compound	space group	case	method	result
GaAs₁₋ₓNₓ (x = 0.036)	F-43m	random alloy	r2SCAN	average first-neighbour Ga–As interatomic distance 2.45 Å; average first-neighbour Ga–N interatomic distance 2.06 Å
(NbₓFe₁₋ₓ)₂O₅ (x = 0.625)	C2/c	random alloy	r2SCAN	average first-neighbour Nb–O interatomic distance 2.00 Å; average first-neighbour Fe–O interatomic distance 1.86 Å
BaY1.5La0.5PdO5	P4/mbm	random alloy	r2SCAN	average first-neighbour Y–O interatomic distance 2.42 Å; average first-neighbour La–O interatomic distance 2.52 Å
GdV0.625Al0.375O3	Pnma	random alloy	r2SCAN+U	average first-neighbour V–O interatomic distance 2.01 Å; average first-neighbour Al–O interatomic distance 1.93 Å
AgInₓAl₁₋ₓTe₂ (x = 0.1)	I-42d	random alloy	r2SCAN+rVV10	average first-neighbour In–Te interatomic distance 2.79 Å; average first-neighbour Al–Te interatomic distance 2.63 Å
CaGe0.5Sn0.5	Cmcm	random alloy	r2SCAN	mean separation between nearest-neighbor germanium atoms 2.62 Å; average first-neighbour Ge–Sn interatomic distance 2.76 Å; mean separation between nearest-neighbor tin atoms 2.89 Å
Cu₂CdGeTeSe₃	I-42m	random alloy	r2SCAN+rVV10	average first-neighbour Cu–Te interatomic distance 2.54 Å; average first-neighbour Cu–Se interatomic distance 2.41 Å; average first-neighbour Cd–Te interatomic distance 2.80 Å; average first-neighbour Cd–Se interatomic distance 2.66 Å; average first-neighbour Ge–Te interatomic distance 2.59 Å; average first-neighbour Ge–Se interatomic distance 2.41 Å
BeₓV₁₋ₓTe (x = 0.933)	F-43m	random alloy	r2SCAN	average first-neighbour Be–Te interatomic distance 2.46 Å; average first-neighbour V–Te interatomic distance 2.67 Å
Y0.5Mg0.5B2	P6/mmm	random alloy	r2SCAN	average first-neighbour Y–B interatomic distance 2.64 Å; average first-neighbour Mg–B interatomic distance 2.61 Å
NiₓFe₁₋ₓTiO₃ (x = 0.25)	R-3	random alloy	r2SCAN+U	average first-neighbour Ni–O interatomic distance 2.10 Å; average first-neighbour Fe–O interatomic distance 2.14 Å
Ta0.722V0.278Si2	P6222	random alloy	r2SCAN	average first-neighbour Ta–Si interatomic distance 2.68 Å; average first-neighbour V–Si interatomic distance 2.63 Å
(NiₓMg₁₋ₓ)₂V₂O₇ (x = 0.375)	P2₁/c	random alloy	r2SCAN+U	average first-neighbour Ni–O interatomic distance 2.06 Å; average first-neighbour Mg–O interatomic distance 2.08 Å
LaYₓIn₁₋ₓO₃ (x = 0.75)	Pnma	random alloy	r2SCAN	average first-neighbour Y–O interatomic distance 2.26 Å; average first-neighbour In–O interatomic distance 2.20 Å
Pb0.733Hg0.267Te	Fm-3m	random alloy	r2SCAN+rVV10	average first-neighbour Pb–Te interatomic distance 3.25 Å; average first-neighbour Hg–Te interatomic distance 3.19 Å
LuₓSc₁₋ₓAg₄ (x = 0.5)	I4/m	random alloy	r2SCAN	average first-neighbour Lu–Ag interatomic distance 2.97 Å; average first-neighbour Sc–Ag interatomic distance 2.94 Å
CaₓCr₁₋ₓO (x = 0.75)	Fm-3m	random alloy	r2SCAN	average first-neighbour Ca–O interatomic distance 2.38 Å; average first-neighbour Cr–O interatomic distance 2.29 Å
ScₓY₁₋ₓAl₃ (x = 0.75)	Pm-3m	random alloy	r2SCAN	average first-neighbour Sc–Al interatomic distance 2.91 Å; average first-neighbour Y–Al interatomic distance 2.96 Å
YₓLa₁₋ₓCoO₃ (x = 0.5)	Pnma	random alloy	r2SCAN+U	average first-neighbour Y–O interatomic distance 2.44 Å; average first-neighbour La–O interatomic distance 2.55 Å
Zr3Ge0.75As0.25	P42/n	random alloy	r2SCAN	average first-neighbour Zr–Ge interatomic distance 2.84 Å; average first-neighbour Zr–As interatomic distance 2.84 Å
Bi1.833Eu0.167Te3	R-3m	random alloy	r2SCAN+rVV10	average first-neighbour Bi–Te interatomic distance 3.16 Å; average first-neighbour Eu–Te interatomic distance 3.19 Å
YTiₓV₁₋ₓO₃ (x = 0.25)	Pnma	random alloy	r2SCAN+U	average first-neighbour Ti–O interatomic distance 1.97 Å; average first-neighbour V–O interatomic distance 2.04 Å
PbₓSr₁₋ₓSe (x = 0.489)	Fm-3m	random alloy	r2SCAN+rVV10	average first-neighbour Pb–Se interatomic distance 3.10 Å; average first-neighbour Sr–Se interatomic distance 3.10 Å
(TaₓNb₁₋ₓ)₂O₅ (x = 0.625)	C2/c	random alloy	r2SCAN	average first-neighbour Ta–O interatomic distance 2.00 Å; average first-neighbour Nb–O interatomic distance 2.01 Å
Pt(Se₁₋ₓSₓ)₂ (x = 0.8855)	P-3m1	random alloy	r2SCAN+rVV10	average first-neighbour Pt–Se interatomic distance 2.49 Å; average first-neighbour Pt–S interatomic distance 2.39 Å
Ti₃Al₀.₅Ge₀.₅C₂	P6₃/mmc	random alloy	r2SCAN	average first-neighbour Ti–Al interatomic distance 2.82 Å; average first-neighbour Ti–Ge interatomic distance 2.81 Å; mean separation between nearest-neighbor aluminum atoms 3.02 Å; average first-neighbour Al–Ge interatomic distance 3.06 Å; mean separation between nearest-neighbor germanium atoms 3.19 Å
CdₓRh₁₋ₓSe (x = 0.938)	P6₃mc	random alloy	r2SCAN+rVV10	average first-neighbour Cd–Se interatomic distance 2.64 Å; average first-neighbour Rh–Se interatomic distance 2.47 Å
TiₓHf₁₋ₓTe₂ (x = 0.238)	P-3m1	random alloy	r2SCAN+rVV10	average first-neighbour Ti–Te interatomic distance 2.80 Å; average first-neighbour Hf–Te interatomic distance 2.87 Å
SrMo0.75Fe0.25O3	P4/mmm	random alloy	r2SCAN+U	average first-neighbour Mo–O interatomic distance 2.00 Å; average first-neighbour Fe–O interatomic distance 2.03 Å
HgₓRu₁₋ₓS (x = 0.933)	F-43m	random alloy	r2SCAN+rVV10	average first-neighbour Hg–S interatomic distance 2.56 Å; average first-neighbour Ru–S interatomic distance 2.25 Å
SrₓBa₁₋ₓWO₄ (x = 0.5)	I4₁/a	random alloy	r2SCAN	average first-neighbour Sr–O interatomic distance 2.63 Å; average first-neighbour Ba–O interatomic distance 2.74 Å
La0.9Y0.1NbO4	C2/c	random alloy	r2SCAN	average first-neighbour La–O interatomic distance 2.50 Å; average first-neighbour Y–O interatomic distance 2.40 Å
GaTe0.114Se0.886	P63/mmc	random alloy	r2SCAN+rVV10	average first-neighbour Ga–Te interatomic distance 2.63 Å; average first-neighbour Ga–Se interatomic distance 2.46 Å